Task: estimate the r2SCAN result for an H atom (neighbours Ga at 1.69 Å (which has 3 O), Ga at 1.82 Å (2 O); nearest O at 2.59 and 2.74 Å) at an O vacancy holding one H (charge -1; as H on metal; the missing O was bonded to 2 Ga and 1 Zn; nearest metals Ga at 1.7 Å, Ga at 1.8 Å, Zn at 3.1 Å, Zn at 3.3 Å and In at 3.4 Å) in low-density amorphous InGaZnO4 (5.24 g/cm³) (remark: such values missed their lab check, which had only other elements; a learned potential made the glass; metals trap two of the electrons, and in HSE06 such forms are almost never as stable as charge +1).
Answer: C_Q (e²qQ/h) of ²H 0.056 MHz and EFG asymmetry parameter η 0.37